Calculated properties

## amorphous indium zinc oxide with an atomic In:Zn ratio of 1:3, Zn atom (bonded to 4 O at 1.91 to 2.04 Å), pristine, quenched model 4
r2SCAN with semicore states results
remark: such values missed their lab check; a learned potential made the glass
quadrupole coupling C_Q of ⁶⁷Zn: -14.5 MHz